DFT results

rev-vdW-DF2 gives O diffusion in Ir toward the stepped (211) surface (the most weakly bound atom of an adsorbed layer of 5.5 O atoms/nm² (4 per cell), with the others left on the surface, from its most stable site up to 2.15 Å deep to that on the surface) (remark: not checked against measurements; the highest saddle may be that of a move along the surface; rough, as the saddle is mainly a motion of other atoms; the saddle leads to a state with a displaced host atom) a change in the energy barrier on including zero-point energy of -0.05 eV and a pre-exponential factor k0 of the rate coefficient at 300 °C of 1.1e+13 s⁻¹.